Task: estimate the GGA-PBEsol result for the Ru-Ir compound Ru7Ir3 (space group P-6m2, #187).
Answer: density of states within about 0.2 eV of the Fermi energy 0.793 states/eV per atom

Q: What does SCAN give for the silver selenide AgSe (space group I4/m, #87)?
A: The density of states within about 0.2 eV of the Fermi energy is 0.327 states/eV per atom.

Q: What does GGA-PBEsol give for the Co-Pt-Ni compound Co2PtNi (space group Pmma, #51)?
A: The density of states within about 0.2 eV of the Fermi energy is 1.095 states/eV per atom, the spin polarisation near the Fermi level is -51.88 % and the largest on-site spin moment is 1.718 μB.

Q: What does r²SCAN give for the Ni-Sn compound Ni3Sn (space group Pm-3m, #221) (constrained to the Ni3Fe lattice)?
A: The density of states within about 0.2 eV of the Fermi energy is 0.542 states/eV per atom, the average v_F is 1.872 10⁵ m/s, the Hill shear modulus is 143.9 GPa, the Young's modulus (Voigt–Reuss–Hill average) is 381.1 GPa, the c11 is 486.6 GPa and the c12 is 299.0 GPa.